DFT results

With SevenNet-l3i5 (machine-learned potential), we obtain for TiMo2Co2Si3 in Cmcm, #63 (remark: doubtful: the cell and its end members may not have kept one structure) a mixing energy relative to Ti3Co2Si3 and Mo3Co2Si3 in the Cmcm structure of -17.92 meV/atom.